Simulation summary

[r2SCAN+rVV10] bare Cu(111) slab, reaction Hf(MeCp)2Me2 → C14H19Hf* + H* (by C-H scission; Hf(MeCp)2Me2 = dimethylbis(methylcyclopentadienyl)hafnium), 1.48 nm² periodic slab model: transition-state Bader charge of the reacting Cu atom = 0.14 e, transition-state Bader charge of the reacting C atom = -0.41 e, transition-state Bader charge of the reacting H atom = -0.04 e